r2SCAN meta-GGA gives Ir3 O12 Ra4 Y1 (#166) a formation energy per atom of -2.2 eV/atom.
r2SCAN+rVV10 gives TlPuSe4 (P4/nbm) a formation energy per atom of -0.9 eV/atom.
r2SCAN+U gives AlTiV2O6 (R3) a formation energy per atom of -2.9 eV/atom.
r2SCAN meta-GGA gives NiPt4Cu3 (I4/mmm) a formation energy per atom of -0.2 eV/atom.
r2SCAN meta-GGA gives Pu3F8 (Pm-3m) a formation energy per atom of -4.0 eV/atom.
r2SCAN meta-GGA predicts that Al11 Ba28 (#44) has a formation energy per atom of -0.1 eV/atom.
r2SCAN meta-GGA predicts that In1 N3 Sr3 (#176) has a formation energy per atom of -0.6 eV/atom.
r2SCAN+rVV10 predicts that Cl3 I3 Te1 Tl8 (#166) has a formation energy per atom of -0.8 eV/atom.
r2SCAN meta-GGA predicts that Cu2Zn3 (Fdd2) has a formation energy per atom of -0.1 eV/atom. As measured, Cu2Zn3 (phase not stated) has a formation enthalpy of -16 kcal/mol (298 K).
r2SCAN meta-GGA predicts that Mn2 Pt1 Rh1 (#139) has a formation energy per atom of -0.6 eV/atom.
r2SCAN meta-GGA gives CaBe2Ge2-type LaIr₂Si₂ a formation energy per atom of -1.1 eV/atom.
r2SCAN meta-GGA gives Cr2 Ge1 Ni9 (#123) a formation energy per atom of -0.1 eV/atom.
r2SCAN meta-GGA predicts that Ac1 Be1 H5 (#167) has a formation energy per atom of -0.5 eV/atom.
r2SCAN+rVV10 gives C₁₄H₁₀Cl₂N₂ (#14) a formation energy per atom of 0.0 eV/atom.
r2SCAN meta-GGA gives C1 Ga1 Ti3 (#59) a formation energy per atom of -0.7 eV/atom.
r2SCAN+rVV10 gives Br6 Ca1 Cs2 Pu1 (#225) a formation energy per atom of -2.1 eV/atom.
r2SCAN+rVV10 predicts that Al1 Au1 Cl6 K2 (#5) has a formation energy per atom of -1.7 eV/atom.
r2SCAN+rVV10 gives Ag2 Bi1 Br6 Rb1 (#146) a formation energy per atom of -0.9 eV/atom.
r2SCAN+rVV10 gives C₂₂H₁₂N₄ (#2) a formation energy per atom of 0.2 eV/atom.
r2SCAN+rVV10 predicts that C₁₄H₁₂ClIN₂O₄ (#2) has a formation energy per atom of -0.2 eV/atom.
r2SCAN meta-GGA gives Fe1 Mo4 Ta5 (#123) a formation energy per atom of -0.2 eV/atom.
r2SCAN meta-GGA gives CaLaY (P4/nmm) a formation energy per atom of 0.0 eV/atom.
r2SCAN+rVV10 gives Tl5Br6 (C2/m) a formation energy per atom of -0.8 eV/atom.
r2SCAN+rVV10 gives Bi5 Se8 (#216) a formation energy per atom of -0.3 eV/atom.
r2SCAN meta-GGA gives Au1 F8 Tl2 (#12) a formation energy per atom of -1.7 eV/atom.
r2SCAN meta-GGA gives Al1 Ba2 In4 Zn3 (#115) a formation energy per atom of -0.4 eV/atom.
r2SCAN meta-GGA gives Al9 Ba1 Mn2 (#191) a formation energy per atom of -0.2 eV/atom.
r2SCAN meta-GGA predicts that In1 Ir2 Si2 (#139) has a formation energy per atom of -0.6 eV/atom.
r2SCAN meta-GGA gives Cu1 Ir1 Sn4 (#141) a formation energy per atom of -0.1 eV/atom.
r2SCAN meta-GGA predicts that La2 Pd4 Sc1 Si3 (#115) has a formation energy per atom of -0.9 eV/atom.
r2SCAN+rVV10 predicts that FrAgPuS3 (Cmcm) has a formation energy per atom of -1.4 eV/atom.
r2SCAN+rVV10 gives wurtzite HgTe a formation energy per atom of -0.2 eV/atom. In the lab, HgTe (cubic, F-43m) shows a formation enthalpy of -32.2 kJ/mol (298 K).